| Formula | Theory | Remark | Result |
|---|---|---|---|
| 3C-SiC(110)–Rh₃Se₈ interface | r²SCAN with HSE06 band edges | this method failed its lab check | E_c − E_F at the interface 0.57 eV; E_F − E_v at the interface 1.65 eV |
| film of Y₀.₉Ga₀.₁O₁.₅ on 4H-SiC | r²SCAN with hybrid band edges | a learned potential made the glass; this method failed a lab check: barrier for electrons | CBO (Y₀.₉Ga₀.₁O₁.₅ relative to 4H-SiC) -0.13 eV |
| Ir(001) on WO3(010) (monoclinic tungsten trioxide structure) | r²SCAN+rVV10 with HSE06 band edges | - | E_c − E_F at the interface 0.12 eV |
| Ru(0001)/ML α-In₂Se₃ (octahedral In down) | r²SCAN+rVV10 with HSE06 band edges | this method failed a lab check: a barrier's change between two contacts, against spectra | E_c − E_F at the interface -0.319 eV; E_F − E_v at the interface 1.857 eV |
| zircon-type HfSiO₄(100) covered by tetragonal ZrH₂(101) | r²SCAN+rVV10 with HSE06 band edges | this method failed a lab check: a barrier's change between two metals on one substrate | E_c − E_F at the interface 2.19 eV; E_F − E_v at the interface 5.10 eV |
| film of Ir(111) on BeAl₂O₄(101) | r²SCAN+rVV10 with HSE06 band edges | - | E_c − E_F at the interface 5.03 eV |
| Pm-3m LaPd3(111) on P63/m Si3N4(10-10) | r²SCAN+rVV10 with HSE06 band edges | this method failed a lab check: a barrier's change between two metals on one substrate | E_c − E_F at the interface 3.56 eV; E_F − E_v at the interface 2.23 eV |
| Si(001)–MoSi₂ interface, with In segregation | r²SCAN with HSE06 band edges | this method failed its lab check | E_c − E_F at the interface 0.71 eV; E_F − E_v at the interface 0.41 eV |